- pyrite-type PdN2, As_N defect, site fraction 1/32: B3PW91 (remark: doubtful) calculated widest gap near the Fermi level 0.498 eV, calculated gap between filled and empty levels 0.498 eV